formula & symmetry & functional & remark & result \\
\hline
Pd$_{3}$B (010)/ruthenium (0001) interface & - & r2SCAN+rVV10 & - & ideal work of separation (W$_{sep}$) 3.27 J/m^2; minimum distance across the interface d$_{min}$ 2.62 angstrom; contact potential V$_{c}$ -0.766 eV \\
Cu$_{2}$ZnSiTe$_{4}$ (001)/neodymium oxybromide (001) interface & - & r2SCAN+rVV10 & - & ideal work of separation (W$_{sep}$) 0.391 J/m^2; minimum distance across the interface d$_{min}$ 2.72 angstrom; potential step due to the interface dipole 0.316 eV \\
junction between Hg$_{0.4375}$Cd$_{0.5625}$S$_{0.375}$Se$_{0.625}$ and In$_{0.8125}$Al$_{0.1875}$As on a (110) Zn$_{0.0625}$Cd$_{0.9375}$Se substrate & - & HSE06 + SOC & this method failed a lab check: barrier for electrons & conduction band step from Hg$_{0.4375}$Cd$_{0.5625}$S$_{0.375}$Se$_{0.625}$ to In$_{0.8125}$Al$_{0.1875}$As 0.301 eV \\
LiGa (111)/Pt$_{3}$Si (11-1) interface & - & r2SCAN+rVV10 & - & ideal work of separation (W$_{sep}$) 2.41 J/m^2; minimum distance across the interface d$_{min}$ 2.45 angstrom; contact potential V$_{c}$ -2.42 eV \\
iron platinum (101)/CaMg$_{2}$Bi$_{2}$ (0001) interface & - & r2SCAN+rVV10 & this method failed a lab check: work of separation & ideal work of separation (W$_{sep}$) 1.82 J/m^2 \\
Ti$_{3}$TaC$_{4}$ & Pm-3m & DFT-r2SCAN & - & modulus of rigidity (G) 217 GPa; Young's modulus (Y) 520 GPa \\
barium hydride iodide (001)/silver indium oxide (01-12) stack & - & r2SCAN+rVV10 with HSE06 band edges & - & valence band step from AgInO$_{2}$ to BaHI -0.175 eV; conduction band step from AgInO$_{2}$ to BaHI 1.70 eV \\
strontium orthotitanate (001) with a scandium monoselenide (100) overlayer & - & r2SCAN+rVV10 with HSE06 band edges & this method failed a lab check: a barrier's change between two metals on one substrate & φ$_{Bn}$ -0.225 eV; φ$_{Bp}$ 3.76 eV \\
nickel(II) sulfide (11-20)/body-centered cubic tungsten (110) interface & - & r2SCAN+rVV10 & - & ideal work of separation (W$_{sep}$) 3.65 J/m^2; minimum distance across the interface d$_{min}$ 2.42 angstrom; contact potential V$_{c}$ 0.801 eV \\
Pm-3n W(110) on Fd-3m Lu2Sn2O7(110) & - & r2SCAN+rVV10 & - & minimum distance across the interface d$_{min}$ 1.86 angstrom; potential step due to the interface dipole 0.366 eV \\
junction between indium arsenide and In$_{0.625}$Ga$_{0.375}$As on a (001) InP substrate & - & HSE06 + SOC & - & conduction band step from InAs to In$_{0.625}$Ga$_{0.375}$As 0.103 eV; valence band step from In$_{0.625}$Ga$_{0.375}$As to InAs 0.115 eV; calculated band gap E$_{g}$ of InAs 0.319 eV; calculated band gap E$_{g}$ of In$_{0.625}$Ga$_{0.375}$As 0.536 eV \\
SnSe2 on InSe & - & r2SCAN+rVV10 & - & binding energy between the layers 11.9 meV/Å²; van der Waals gap 3.52 angstrom; interface dipole barrier 0.0231 eV \\
XeIF$_{7}$ (001)/calcium oxide (100) stack & - & r2SCAN+rVV10 with HSE06 band edges & - & valence band step from CaO to XeIF$_{7}$ -3.12 eV; conduction band step from CaO to XeIF$_{7}$ -3.74 eV \\
bismuth tantalate (010)/tantalum(V) nitride (110) stack & - & r2SCAN+rVV10 with HSE06 band edges & - & valence band step from Ta$_{3}$N$_{5}$ to BiTaO$_{4}$ -1.37 eV; conduction band step from Ta$_{3}$N$_{5}$ to BiTaO$_{4}$ 0.614 eV \\
yttrium platinum antimonide (110)/Si$_{3}$Ge (112) [diamond structure (110)] interface & - & r2SCAN+rVV10 & - & ideal work of separation (W$_{sep}$) 2.07 J/m^2; minimum distance across the interface d$_{min}$ 2.40 angstrom; potential step due to the interface dipole -1.04 eV \\
Ca$_{2}$Hg & Pnma & DFT-r2SCAN & - & magnetic moment 0.00 μB/atom \\
titanium trisulfide (001)/tin dioxide (110) interface, fit 2 & - & r2SCAN+rVV10 & - & ideal work of separation (W$_{sep}$) 0.359 J/m^2; minimum distance across the interface d$_{min}$ 3.02 angstrom; potential step due to the interface dipole -0.355 eV \\
Sb3Pt on amorphous HfO2 & - & DFT-r2SCAN & a learned potential made the glass & Φ$_{m}$ of the separated electrode 4.49 eV; unrelaxed W$_{sep}$ 0.299 J/m^2 \\
ditantalum silicide (211)/zinc telluride (100) interface & - & r2SCAN+rVV10 & - & minimum distance across the interface d$_{min}$ 2.53 angstrom; potential step due to the interface dipole -1.39 eV \\
LaMoN$_{3}$ & C2/c & DFT-r2SCAN & - & crystal density 5.63 g/cm³; decomposition energy ΔE$_{d}$ (compound minus competing phases) -10 meV per atom; cohesive energy E$_{c}$ 5.89 eV/atom \\
junction between In$_{0.0625}$Ga$_{0.9375}$As and Al$_{0.625}$Ga$_{0.375}$As$_{0.9375}$Sb$_{0.0625}$ on a (110) AlAs$_{0.9375}$P$_{0.0625}$ substrate & - & HSE06 + SOC & - & conduction band step from In$_{0.0625}$Ga$_{0.9375}$As to Al$_{0.625}$Ga$_{0.375}$As$_{0.9375}$Sb$_{0.0625}$ 0.320 eV; valence band step from Al$_{0.625}$Ga$_{0.375}$As$_{0.9375}$Sb$_{0.0625}$ to In$_{0.0625}$Ga$_{0.9375}$As 0.241 eV; calculated band gap E$_{g}$ of In$_{0.0625}$Ga$_{0.9375}$As 1.20 eV; calculated band gap E$_{g}$ of Al$_{0.625}$Ga$_{0.375}$As$_{0.9375}$Sb$_{0.0625}$ 1.76 eV \\
Fm-3m Al(111) on Pbcn MgNb2O6(010) & - & r2SCAN+rVV10 & this method failed a lab check: work of separation & ideal work of separation (W$_{sep}$) 1.08 J/m^2 \\
TlErS$_{2}$ (0001)/LiC (101) stack & - & r2SCAN+rVV10 with HSE06 band edges & 4f levels left out & valence band step from LiC to TlErS$_{2}$ 2.50 eV; conduction band step from LiC to TlErS$_{2}$ -0.332 eV \\
junction between gallium arsenide and In$_{0.8125}$Ga$_{0.1875}$As$_{0.0625}$P$_{0.9375}$ on a (001) GaAs substrate & - & HSE06 + SOC & - & conduction band step from GaAs to In$_{0.8125}$Ga$_{0.1875}$As$_{0.0625}$P$_{0.9375}$ -0.102 eV; valence band step from In$_{0.8125}$Ga$_{0.1875}$As$_{0.0625}$P$_{0.9375}$ to GaAs 0.294 eV; calculated band gap E$_{g}$ of GaAs 1.30 eV; calculated band gap E$_{g}$ of In$_{0.8125}$Ga$_{0.1875}$As$_{0.0625}$P$_{0.9375}$ 1.50 eV \\
KInTe$_{2}$ (211)/antimony triiodide (10-11) stack & - & r2SCAN+rVV10 with HSE06 band edges & - & valence band step from SbI$_{3}$ to KInTe$_{2}$ 0.777 eV; conduction band step from SbI$_{3}$ to KInTe$_{2}$ 0.198 eV \\
SiGe (110)/scandium interface & - & DFT-r2SCAN & - & interfacial energy per unit area (γ$_{int}$) -2.76 J/m^2 \\
trinickel diselenide (10-11)/silver thiophosphate (100) interface & - & r2SCAN+rVV10 & - & minimum distance across the interface d$_{min}$ 2.21 angstrom; potential step due to the interface dipole -0.649 eV \\
iridium oxide (100)/titanium dioxide (101) [I4$_{1}$/amd] interface & - & r2SCAN+rVV10 & - & minimum distance across the interface d$_{min}$ 1.86 angstrom; potential step due to the interface dipole 0.600 eV \\
Fm-3m CaTe(100) on P42/mnm TiO2(100) & - & r2SCAN+rVV10 & - & ideal work of separation (W$_{sep}$) 0.807 J/m^2; minimum distance across the interface d$_{min}$ 2.28 angstrom; potential step due to the interface dipole -0.797 eV \\
dihafnium sulfide (10-12)/silver indium oxide (01-12) interface & - & r2SCAN+rVV10 & - & minimum distance across the interface d$_{min}$ 1.93 angstrom; potential step due to the interface dipole -0.454 eV \\
zinc oxide (11-20)/Y$_{2}$MoO$_{6}$ (100) stack & - & r2SCAN+rVV10 with HSE06 band edges & - & valence band step from Y$_{2}$MoO$_{6}$ to ZnO 0.151 eV; conduction band step from Y$_{2}$MoO$_{6}$ to ZnO -0.658 eV \\
monolayer GeSe on MoSi2(110) & - & r2SCAN+rVV10 & - & unrelaxed work of adhesion 1.40 J/m^2; equilibrium interlayer distance d$_{eq}$ 2.69 angstrom; work function Φ of the contact 4.13 eV; change in vacuum level upon adsorption of the 2D material 0.0603 eV \\